Task: estimate the DFT-PBEsol result for tetragonal Zr2TiSi2 (P4/mbm, No. 127).
Answer: formation energy from the elements -0.92 eV per atom

Task: estimate the PBEsol+SOC result for orthorhombic GdPd2Ga2Si (Cmmm, No. 65).
Answer: N(E) within ~0.4 eV of EF 0.471 states/eV per atom, maximum spin magnetic moment on a single atom 6.740 μ_B, maximum absolute site-resolved orbital moment m_orb 0.062 μ_B and ΔE_mix vs. P6/mmm GdPd2Ga3 and P6/mmm GdPd2Si3 -21.58 meV per atom

Q: What does PET-OMat-S (machine-learned potential) give for MnRhPtAl (F-43m) (remark: without LO-TO splitting)?
A: The highest-frequency Γ mode without LO–TO splitting is 269 cm⁻¹.

Q: What does DFT-HSE06 give for monoclinic Cs3Au2I (C2/c, No. 15) (remark: doubtful)?
A: The average electron effective mass is 0.81 m0.

Q: What does DFT-r2SCAN give for orthorhombic AgAu5Cu10 (Immm, No. 71)?
A: The density is 12.98 g/cm3, the ⟨dNN⟩ is 2.640 Å, the lattice parameter a is 7.472 Å, the lattice constant b is 7.656 Å, the lattice parameter c is 7.731 Å and the average distance from Au to its 12 nearest neighbors is 2.701 Å.

Q: What does MACE-MPA-0 (machine-learned potential) give for tetragonal Nb4WSi3 (I4/mcm, No. 140)?
A: The volume is 15.8 Å^3/atom.

Task: estimate the EAM (force field) result for orthorhombic PdPt2Pb7 (Fmm2, No. 42).
Answer: volume 27.9 Å^3/atom

Task: estimate the PET-OMat-S (machine-learned potential) result for Co substituting for Ge in Cr3Ge (Pm-3n) (1 in 8).
Answer: substitution energy E_sub 0.71 eV

Task: estimate the r²SCAN+D3(BJ)+SOC result for the point defect H_{i}× in tetragonal Ba4SrAu2O8 (I4/mmm, No. 139) (vs. pure elements, 60 atoms/cell) (remark: doubtful: it includes the strain energy of another functional's geometry).
Answer: formation enthalpy 1.59 eV

Task: estimate the DFT-PBEsol result for the (11-20) face of trigonal Na2ThF6 (P-31m, No. 162) (slab thickness = 11.3 Å).
Answer: E_surf 0.46 J m-2

Task: estimate the AM05 result for the (11-20) face of NiAs-type titanium(II) sulfide (slab thickness = 11.2 Å) (remark: doubtful: it includes the strain energy of another functional's geometry).
Answer: E_surf 1.43 J m-2

Q: What does AM05 give for the (11-20) face of hexagonal AgIn3 (P-6m2, No. 187) (slab thickness = 8.1 Å) (remark: doubtful: the cells may differ in a second way, such as a distortion that only some of them made, so their differences needn't come from the stated change)?
A: The vacuum work function is 3.76 eV.

Task: estimate the MS0 result for the (1 1 1) face of cubic Ca2Rh (Fm-3m, No. 225) (slab thickness = 15.7 Å) (remark: doubtful: it includes the strain energy of another functional's geometry).
Answer: E_surf 0.54 J m-2

Task: estimate the DFT-PBEsol result for the point defect Bi_{Sc} (14-fold site) in orthorhombic Sc3GeN (Cmcm, No. 63) (1 out of 18).
Answer: substitution energy E_sub 2.86 eV

Task: estimate the DFT-r2SCAN result for the (0 1 0) face of monoclinic MgCd2O3 (Cc, No. 9) (slab thickness = 5.2 Å).
Answer: VBM depth below vacuum 5.74 eV

Q: What does r²SCAN+D3(BJ) give for the point defect Te_{S} (site 2 of 2) in monoclinic silicon(IV) sulfide (P2_1/c, No. 14) (1 out of 24)?
A: The lattice parameter a is 6.286 Å, the lattice constant b is 7.818 Å, the lattice parameter c is 5.916 Å, the average of the 2 shortest interatomic distances from the doping site is 2.468 Å and the volume change per atom is 2.960 %.